{"compound": "HfO2 (amorphous, 6.7 surface F per nm²)", "system": "surface Hf atom (bonded to 3 O and 3 F, and to C of the adsorbate; 2.7 Å below the adsorbate-free surface's top heavy atom) beside intact adsorbed CO, at a coverage of 0.84/nm²", "method": "r2SCAN ΔSCF on r2SCAN+rVV10 geometries", "remark": "its lab check passed, but had no case like this; one small patch, and a learned potential made the glass; the surface is metastable, as it has a lower form; its calibration, in a metal, may not carry over; less sure for a transition metal in a compound", "Hf 4f7/2 binding energy (referenced to the vacuum level of the adsorbate-free surface, calibrated to one measured line) [eV]": 22.68}
{"compound": "hydroxylated (0001) surface of wurtzite ZnO with 5.6 bridging OH groups per nm²", "system": "surface O atom (bonded to 2 Zn, and to Ga of the adsorbate; 0.2 Å above the adsorbate-free surface's top heavy atom) beside the adsorbed product of the step O-H* + GaCl3 → O-GaCl2* + HCl, at a coverage of 0.92/nm²", "method": "r2SCAN on r2SCAN+rVV10 geometries", "remark": "the slab has an unscreened polarization field; the product may have lower forms", "ground-state Bader charge of O [e]": -1.26, "Q_Bader of O (final state, incl. core-hole charge) [e]": -0.78}
{"compound": "amorphous In-Ga oxide (In:Ga = 1:5)", "system": "O atom (neighbours Ga at 1.83 Å (which has 5 O), Ga at 1.89 Å (4 O), Ga at 1.99 Å (6 O)), defect-free, quenched sample 2, 1 eV broadening, energy scale calibrated to ZnO's measured peak", "method": "r2SCAN with half a core hole", "remark": "not checked against measurements; a learned potential made the glass", "σ_peak (O K-edge absorption, 1st of 2 peaks) [Mb]": 1.22, "O K-edge XAS intensity at the top of peak 2 of 2 (as a cross section) [Mb]": 0.90}
{"compound": "clean α-Al2O3(0001) surface", "system": "band of the rock of CH3 bonded to Si (the higher in wavenumber of 2 such; 2 modes per cell) at the reacting site after the step SiMe2(NMe2)2 → SiMe2(NMe2)* + NMe2*, lateral cell size 1.4 nm²", "method": "r2SCAN+rVV10", "remark": "other bonds also changed, which the equation doesn't show; the product may have lower forms", "contrib. of named motion to band [%]": 76}
{"compound": "GaAs", "system": "V_Ga-C_As associate, total spin moment of 2 μB in the -2 charge state and 1 μB in the -3 charge state", "method": "HSE06 + one-dimensional multiphonon theory", "remark": "the pair isn't bound at some charges; other routes probably dominate; such values missed their lab check badly, and real capture can be far faster", "direct non-radiative multiphonon capture cross-section for electrons at 300 K, defect initially in charge state -2 [cm²]": 2.6e-20, "direct non-radiative multiphonon capture cross-section for electrons at 150 K, defect initially in charge state -2 [cm²]": 2.2e-22, "direct non-radiative multiphonon capture cross-section for electrons at 450 K, defect initially in charge state -2 [cm²]": 1.8e-19, "electron capture coefficient Cn at 300 K by direct multiphonon capture, initial charge state -2 [cm³/s]": 1.2e-12, "activation energy of the electron capture cross-section near 300 K, charge state -2 [eV]": 0.15}
{"compound": "Ga-site vacancy close to the Al2SiO5/GaN(0001) interface", "system": "in GaN, 3.5 Å from interface 1 (GaN (0001), Ga face, against Al2SiO5), 4 N neighbours", "method": "HSE06 hybrid DFT", "remark": "one site in one model; the defect moves or rebonds away from this site", "net spin magnetic moment in charge state +4 [μ_B]": 1, "smallest N-N interatomic distance across the vacant site (charge state +4) [Å]": 1.42, "largest local magnetic moment by Hirshfeld analysis, on N, charge state +4 [μ_B]": 0.44}
{"compound": "rutile TiO2 with 1 Er for Ti and 1 Ta for Ti in 16 formula units", "system": "lowest arrangement found, stress-free, space group Cm, the ideal rutile cell's axes a ≤ b", "method": "DFT (PBEsol)", "remark": "the same calculation in r2SCAN+rVV10 missed its lab check; the rutile cell can't hold a distortion that may lower it; functionals disagree on how polar it is; undoped rutile TiO2 comes out much too soft", "frequency of the soft mode polarized along a [cm⁻¹]": 39, "ω_soft (E ∥ b) [cm⁻¹]": 39, "soft-mode wavenumber along c [cm⁻¹]": 70, "relative weight of the soft mode in the phonon part of the permittivity (E ∥ a)": 0.22, "soft-mode fraction of the ionic dielectric constant along b": 0.22, "relative contribution of the soft mode to the lattice dielectric constant along c": 0.22}
{"compound": "SiH2Cl2 adsorbed on β-Si3N4(0001) with 6.0 Si-H and 6.0 NH per nm²", "system": "coverage 0.67 per nm², intact", "method": "r2SCAN+rVV10", "shortest nonbonded Cl···H distance between adsorbate Cl and surface H [Å]": 2.85, "largest Δd(Si-Cl) on adsorption [Å]": 0.014, "largest Δd(Si-H) on adsorption [Å]": -0.012}
{"compound": "diffusion of the Al self-interstitial along the coincidence interface of RuAl(110) with Ti-terminated TiN(111)", "system": "domain-matched at 13:21 surface unit cells, 11.3° twist, TiN carrying strains of 1.7% and -1.2%", "method": "RPBE", "remark": "the same calculation in r2SCAN missed its lab check; an idealized interface; the defect's lowest form includes an antisite, and might come apart; may depend on the cell's width; a path might leave an antisite behind", "migration barrier in the easiest direction minus the bulk's, plus the segregation energy [eV]": -0.92}
{"compound": "amorphous Ga-Zn-O with Ga:Zn = 2:1", "system": "Ga atom (bonded to 5 O; 3.58 Å from the defect) at interstitial H (charge -1; as H on metal; nearest metals Ga at 1.5 Å, Ga at 3.3 Å, Zn at 3.3 Å, Ga at 3.3 Å and Ga at 3.4 Å)", "method": "r2SCAN meta-GGA", "remark": "not checked against measurements; a learned potential made the glass; usually not the lowest form at this charge; includes a lasting rearrangement of the glass; without the cell's charged background, about 0.2 eV higher per unit of positive charge; with the core hole its sign may differ", "initial-state Ga 1s core-level binding energy shift relative to the Ga average in the defect-free film [eV]": -0.25, "initial-state Ga 1s core-level binding energy shift relative to the same atom in the defect-free structure [eV]": 0.24}
{"compound": "Ga_Si near the Si3N4/GaN heterointerface on the polar faces", "system": "5.0 Å into the amorphous Si3N4 from interface 2, the N face, (000-1), of GaN against Si3N4, at a site bonded to 4 N", "method": "HSE06 hybrid DFT", "remark": "one site in one model; involves a charge at which the stack's own anions bond to each other; this method missed its lab check; includes rebonding", "mass-weighted atomic displacement on charge capture or emission, ΔQ (+1/0) [amu^½ Å]": 5.1}
{"compound": "amorphous indium gallium zinc oxide with an atomic ratio of In:Ga:Zn = 1:3:6", "system": "Zn atom (bonded to 4 O; 2.62 Å from the defect) at interstitial H (charge -1; as a hydroxyl; nearest metals Zn at 2.5 Å, Zn at 2.6 Å, In at 2.7 Å, In at 2.8 Å and In at 3.1 Å)", "method": "HSE06 on r2SCAN geometries", "remark": "such values missed their lab check; a learned potential made the glass; metals trap two of the electrons, and in HSE06 such forms are almost never as stable as charge +1", "⁶⁷Zn quadrupole coupling constant (C_Q) [MHz]": -13.9}